Calculated properties

At the r2SCAN+rVV10 level, monoclinic Bi1 Se4 Te1 (space group P2/m) shows an average net Bader charge per Bi atom of 1.09 e, an average net Bader charge per Te atom of 0.87 e and an average net Bader charge per Se atom of -0.49 e.
At the r2SCAN level, hexagonal La1 Ni1 Zn1 (space group P-62m) shows an average net Bader charge per La atom of 1.25 e, an average net Bader charge per Ni atom of -0.94 e and an average net Bader charge per Zn atom of -0.31 e.
According to r2SCAN, monoclinic Ag2 Cd1 S3 Si1 Te1 (space group Cm) has an average net Bader charge per Ag atom of 0.38 e, an average net Bader charge per Cd atom of 0.87 e, an average net Bader charge per Si atom of 2.26 e, an average net Bader charge per Te atom of -0.51 e and an average net Bader charge per S atom of -1.13 e.
According to r2SCAN, orthorhombic Cr8 Nb3 Si8 (space group Pnma) has an average net Bader charge per Nb atom of 0.94 e, an average net Bader charge per Cr atom of 0.51 e and an average net Bader charge per Si atom of -0.86 e.
According to r2SCAN, Pt2InSn2 (space group P63/mmc) has an average net Bader charge per Pt atom of -1.16 e, an average net Bader charge per In atom of 0.79 e and an average net Bader charge per Sn atom of 0.76 e.
According to r2SCAN, Sc2MgZn (space group P4/mmm) has an average net Bader charge per Sc atom of 1.22 e, an average net Bader charge per Mg atom of -0.40 e and an average net Bader charge per Zn atom of -2.03 e.
According to r2SCAN, BaCaAu2 (space group Amm2) has an average net Bader charge per Ba atom of 1.22 e, an average net Bader charge per Ca atom of 1.40 e and an average net Bader charge per Au atom of -1.31 e.
At the r2SCAN+rVV10 level, monoclinic C14H10Br2N2 (space group P21/c) shows an average net Bader charge per C atom of 0.07 e, an average net Bader charge per H atom of 0.08 e, an average net Bader charge per N atom of -0.82 e and an average net Bader charge per Br atom of -0.10 e.
According to r2SCAN, monoclinic Ag5 Sc1 Se4 (space group C2/m) has an average net Bader charge per Ag atom of 0.32 e, an average net Bader charge per Sc atom of 1.79 e and an average net Bader charge per Se atom of -0.84 e.
According to r2SCAN+rVV10, monoclinic Mg1 Na1 Sb1 Te3 (space group P21/m) has an average net Bader charge per Na atom of 0.87 e, an average net Bader charge per Mg atom of 1.59 e, an average net Bader charge per Sb atom of 0.66 e and an average net Bader charge per Te atom of -1.04 e.
At the r2SCAN level, Hf6InAl (space group P4/mmm) shows an average net Bader charge per Hf atom of 0.37 e, an average net Bader charge per In atom of -1.28 e and an average net Bader charge per Al atom of -0.92 e.
At the r2SCAN+rVV10 level, orthorhombic Ba2 Se5 Te2 (space group Imma) shows an average net Bader charge per Ba atom of 1.52 e, an average net Bader charge per Te atom of 0.55 e and an average net Bader charge per Se atom of -0.82 e.
At the r2SCAN level, tetragonal Ge1 Pd5 Y1 (space group P4/mmm) shows an average net Bader charge per Y atom of 1.74 e, an average net Bader charge per Pd atom of -0.45 e and an average net Bader charge per Ge atom of 0.50 e.
At the r2SCAN level, tetragonal Ba1 Ga3 Pt1 (space group I4mm) shows an average net Bader charge per Ba atom of 1.25 e, an average net Bader charge per Pt atom of -1.32 e and an average net Bader charge per Ga atom of 0.02 e.
At the r2SCAN level, triclinic Ag6 Mo10 O33 (space group P-1) shows an average net Bader charge per Ag atom of 0.82 e, an average net Bader charge per Mo atom of 2.77 e and an average net Bader charge per O atom of -0.99 e.
At the r2SCAN level, BaNi6As2 (space group P4/mmm) shows an average net Bader charge per Ba atom of 1.32 e, an average net Bader charge per Ni atom of 0.01 e and an average net Bader charge per As atom of -0.70 e.
At the r2SCAN level, tetragonal Fe1 Mn1 V6 (space group P4/mmm) shows an average net Bader charge per V atom of 0.37 e, an average net Bader charge per Mn atom of -1.00 e and an average net Bader charge per Fe atom of -1.23 e.
According to r2SCAN+rVV10, monoclinic S6 Sn2 Ta1 Tl3 (space group C2/m) has an average net Bader charge per Tl atom of 0.61 e, an average net Bader charge per Sn atom of 1.17 e, an average net Bader charge per Ta atom of 2.11 e and an average net Bader charge per S atom of -1.04 e.
At the r2SCAN level, rock-salt SnS (space group Fm-3m) shows an average net Bader charge per Sn atom of 1.06 e and an average net Bader charge per S atom of -1.06 e.
According to r2SCAN, tetragonal As2 Sr1 Zn2 (space group I4/mmm) has an average net Bader charge per Sr atom of 1.49 e, an average net Bader charge per Zn atom of 0.52 e and an average net Bader charge per As atom of -1.26 e.
According to r2SCAN+rVV10, triclinic Cl8 H2 Na1 Re1 (space group P-1) has an average net Bader charge per Na atom of 0.88 e, an average net Bader charge per Re atom of 2.00 e, an average net Bader charge per H atom of 0.36 e and an average net Bader charge per Cl atom of -0.45 e.
According to r2SCAN+rVV10, triclinic C10H12N2O8S2 (space group P-1) has an average net Bader charge per C atom of 0.21 e, an average net Bader charge per H atom of 0.21 e, an average net Bader charge per O atom of -1.21 e, an average net Bader charge per N atom of -1.37 e and an average net Bader charge per S atom of 3.95 e.
At the r2SCAN level, Sr3Lu4O9 (space group R3) shows an average net Bader charge per Sr atom of 1.58 e, an average net Bader charge per Lu atom of 2.14 e and an average net Bader charge per O atom of -1.48 e.
According to r2SCAN, tetragonal Ga1 Ge1 Pt2 Y1 (space group P4/nmm) has an average net Bader charge per Y atom of 1.84 e, an average net Bader charge per Pt atom of -1.28 e, an average net Bader charge per Ga atom of 0.45 e and an average net Bader charge per Ge atom of 0.28 e.
According to r2SCAN, hexagonal In1 Mg5 Sn3 (space group P63/mcm) has an average net Bader charge per Mg atom of 1.48 e, an average net Bader charge per In atom of -0.70 e and an average net Bader charge per Sn atom of -2.24 e.
According to r2SCAN+U, BaW16O42(P2O7)2 (space group C2/m) has an average net Bader charge per Ba atom of 1.73 e, an average net Bader charge per W atom of 3.15 e, an average net Bader charge per P atom of 3.92 e and an average net Bader charge per O atom of -1.21 e.
According to r2SCAN, monoclinic Cu2 H2 Na1 O10 Se2 (space group C2/m) has an average net Bader charge per Na atom of 0.92 e, an average net Bader charge per Cu atom of 1.35 e, an average net Bader charge per H atom of 0.64 e, an average net Bader charge per Se atom of 2.95 e and an average net Bader charge per O atom of -1.08 e.
According to r2SCAN, orthorhombic Ca1 Pd2 Sr2 (space group Immm) has an average net Bader charge per Sr atom of 1.23 e, an average net Bader charge per Ca atom of 1.18 e and an average net Bader charge per Pd atom of -1.82 e.
According to r2SCAN, orthorhombic Au1 Cu2 La1 (space group Cmcm) has an average net Bader charge per La atom of 1.55 e, an average net Bader charge per Cu atom of -0.27 e and an average net Bader charge per Au atom of -1.01 e.
According to r2SCAN, Cr4Al3 (space group I4/mmm) has an average net Bader charge per Cr atom of -0.26 e and an average net Bader charge per Al atom of 0.35 e.
At the r2SCAN+rVV10 level, triclinic C20H12Cl2N2Pd (space group P-1) shows an average net Bader charge per N atom of -1.24 e, an average net Bader charge per H atom of 0.09 e, an average net Bader charge per Pd atom of 0.77 e, an average net Bader charge per C atom of 0.09 e and an average net Bader charge per Cl atom of -0.58 e.
At the r2SCAN+rVV10 level, C18H16BNO4 (space group Cc) shows an average net Bader charge per C atom of 0.15 e, an average net Bader charge per H atom of 0.10 e, an average net Bader charge per B atom of 2.41 e, an average net Bader charge per O atom of -1.37 e and an average net Bader charge per N atom of -1.37 e.